Computed values

- bare amorphous InGaZnO4, surface Zn atom (bonded to 4 O; 1.6 Å below the adsorbate-free surface's top heavy atom) beside intact adsorbed SiH(NMe2)3, coverage 0.86 per nm²: r2SCAN ΔSCF on r2SCAN+rVV10 geometries (remark: its lab check passed, but had no case like this; one small patch, and a learned potential made the glass; at best metastable, as a reacted form is lower; a bond of the surface opens) ΔBE(Zn 2p3/2) vs. the substrate peak 0.14 eV, Zn 2p3/2 initial-state shift vs. the substrate line 0.02 eV, screening component of the substrate-referenced zinc 2p3/2 binding-energy shift 0.12 eV